* orthorhombic Sn3Ti7O20 (space group Cmmm, orthorhombic): r²SCAN electron density of states mass 1.3 m_e, effective density of conduction states at 300 K 3.8e+19 per cm³, distance to the next conduction band 0.25 eV, hole mass 2.0 m_e, hole density of states mass 1.9 m_e, effective density of valence states at 300 K 6.3e+19 per cm³